Calculations on ordered Ge0.3Si0.7 in #8 (shear strain of +3% between the [001] and [010] directions) with SevenNet-0 (machine-learned potential) yield an E_strained − E_unstrained of 2.096 meV atom⁻¹ and a shear stress of 1.060 GPa. Calculations on Mg6CdFeO8 in P4/mmm (+1% biaxial strain in the (001) plane) with PET-OMat-S (machine-learned potential) yield an E_strained − E_unstrained of 1.541 meV atom⁻¹ and a ⟨σ∥⟩ (tension positive) of 2.321 GPa. Calculations on YScSi2O7 in #5 ((001) biaxial strain, ε∥ = +1%, ε⊥ = 0) with PBE yield an E_strained − E_unstrained of 2.243 meV atom⁻¹ and a ⟨σ∥⟩ (tension positive) of 3.222 GPa. With EAM (force field), we obtain for TiW intermetallic in #65 (under biaxial strain of +2% in the (010) plane) an E_strained − E_unstrained of 14.63 meV atom⁻¹ and a ⟨σ∥⟩ (tension positive) of 6.735 GPa. With PET-MAD-S 1.6 (machine-learned potential), we obtain for ordered PbSnS1.5Se0.5 in #160 (shear strain of +3.6% between the [0001] and [1-100] directions) an E_strained − E_unstrained of 3.564 meV atom⁻¹ and a shear stress of 1.257 GPa. Calculations on CuPt-ordered InP0.5As0.5 in #160 (under biaxial strain of +1% in the (0001) plane) with GFN1-xTB (tight binding) yield an E_strained − E_unstrained of 1.655 meV atom⁻¹ and a ⟨σ∥⟩ (tension positive) of 0.971 GPa. Calculations on TaSiC2 in #156 (under biaxial strain of +1% in the (10-10) plane) with SevenNet-l3i5 (machine-learned potential) yield an E_strained − E_unstrained of 2.485 meV atom⁻¹ and a ⟨σ∥⟩ (tension positive) of 3.195 GPa. Calculations on wurtzite MgTe (under biaxial strain of -3.6% in the (0001) plane) with PBE yield an E_strained − E_unstrained of 17.57 meV atom⁻¹ and a ⟨σ∥⟩ (tension positive) of -2.334 GPa. Calculations on titanium molybdenum vanadium telluride (TiMo2VTe8) in #6 ((001) biaxial strain, ε∥ = -3.6%, ε⊥ = 0) with PBE+D3(BJ) (remark: doubtful) yield an E_strained − E_unstrained of 34.62 meV atom⁻¹. With r²SCAN, we obtain for LaYPt4Ga4 intermetallic in #99 (under biaxial strain of -2% in the (001) plane) an E_strained − E_unstrained of 4.816 meV atom⁻¹ and a ⟨σ∥⟩ (tension positive) of -2.415 GPa. With SevenNet-l3i5 (machine-learned potential), we obtain for MgZnAl4O8 in Cm (+1.5% biaxial strain in the (001) plane) an E_strained − E_unstrained of 3.445 meV atom⁻¹ and a ⟨σ∥⟩ (tension positive) of 3.644 GPa. Calculations on potassium silver aluminum fluoride (KAgAlF5) in #47 (shear strain of +2.25% between the [001] and [100] directions) with PET-OMAD-S+D3(BJ) (machine-learned potential) yield an E_strained − E_unstrained of 0.408 meV atom⁻¹ and a shear stress of 0.408 GPa.